Computed values

compound, symmetry, system, theory, result
AsCs2Te3, P2_1/c, -, vdW-DF3-opt1, theoretical largest E_g near the Fermi energy 0.830 eV; theoretical highest occupied to lowest unoccupied eigenvalue gap 0.830 eV
AlCa6Ga2La3N3, C2/m, -, DFT (PBEsol), ρ 4.125 g/cc; mean NN distance 2.618 Å; a-axis length 12.14 Å; unit cell dimension b 6.796 Å; c-axis lattice parameter 8.458 Å; angle between the a and c axes of the conventional cell 92.36 degrees
(11-20)-oriented Sc3Zr surface, P-6m2, 8.1 Å thick film, r²SCAN+SOC, work function Φ 3.16 eV
(110)-oriented Cu2ZnZr surface, Fm-3m, 6.5 Å thick film, WC, density of states within about 0.2 eV of the Fermi energy 0.730 states/eV per atom